DFT results

| Crystal | Symmetry | Case | Method | Result |
|---|---|---|---|---|
| La2Ir2RhHg | C2/m | - | r²SCAN+SOC | density of states within about 0.4 eV of the Fermi energy 0.677 states/eV per atom |
| HfWN | P3m1 | neutral antisite W on the Hf sublattice (WHf), 27 atoms per supercell | DFT-HSE06 | density of states within about 0.4 eV of the Fermi energy 0.292 states/eV per atom |
| LaYAuZn | F-43m | substitutional Ag impurity at the Au site (AgAu), 1 out of 8 | r²SCAN+SOC | density of states within about 0.4 eV of the Fermi energy 0.804 states/eV per atom |
| SrLa2Sn2 | P4/mbm | - | DFT-PBEsol | density of states within about 0.4 eV of the Fermi energy 0.814 states/eV per atom |
| Cu4CrSe4 | I-42m | neutral Cr vacancy, 36-atom cell | DFT-r2SCAN | density of states within about 0.4 eV of the Fermi energy 0.540 states/eV per atom; spin polarization P close to the Fermi level 35.90 %; net spin magnetic moment per cell 5.43 μB; maximum site-projected spin moment 2.918 μB |
| Pt5Sn2 | P4/mmm | substitutional Bi impurity at the Sn site (BiSn) (12-fold site), 25% Bi doping | r²SCAN+D3(BJ)-ATM+SOC | density of states within about 0.4 eV of the Fermi energy 0.359 states/eV per atom |
| NbWGeSi3 | P4mm | neutral W vacancy (VW), 24 atoms per supercell | AM05 | density of states within about 0.4 eV of the Fermi energy 0.324 states/eV per atom |
| WPd12In3 | P4/mmm | neutral antisite In on the Pd sublattice (InPd) (site 1 of 5), 32 atoms per supercell | DFT-PBEsol | density of states within about 0.4 eV of the Fermi energy 0.549 states/eV per atom |